Simulation summary

formula & space group & case & method & theoretical bandgap [eV] \\
\hline
AlIn3NP3 & Cm & +1.8% shear, axes [001] and [010] & DFT-HSE06 & 0.2 \\